Calculated properties

[PBEsol ΔSCF on r2SCAN+rVV10 geometries] CoSi2(111) (bare, Si-Co-Si termination), surface Co atom (bonded to H and 7 Si; 0.5 Å below the adsorbate-free surface's top heavy atom) beside reacted SiHMe3 (split into C3H9Si (on Co) and H (on Co and Si)), 0.91 nm⁻² coverage (remark: its lab check passed, but had no case like this; its calibration, in a metal, may not carry over; other products may be lower): binding energy Eb of the cobalt 2p3/2 level with respect to the Fermi energy after calibration to one experimental line = 778.49 eV
[optB88-vdW//rev-vdW-DF2] Mo(N(CH3)2)4 adsorbed on Mo(110) precovered with 9.1 C per nm², 1.75 nm² cell (remark: the same calculation in rev-vdW-DF2 missed its lab check on clean surfaces; the surface itself rearranges; the layer rearranges into a lower form than its reference; it may split as it lands; the layer has a lower arrangement that the search missed; may include a further rebuilding of the surface): Ead (negative = bound) = -4.68 eV
[ωB97M-V//ωB97X-D3(BJ)] formation of the SiH3⁺/PH⁻ ion pair in electron collisions with free PH(SiH3) molecules (remark: not checked against measurements): 0 K thermochemical limit for the reaction = 9.84 eV
[RPBE//rev-vdW-DF2] loss of one H atom from adsorbed CH2NH to the Ni(111) surface, leaving CH2N* and H* (remark: not checked against measurements): reaction energy E_rxn, non-interacting separate adsorbates = -0.48 eV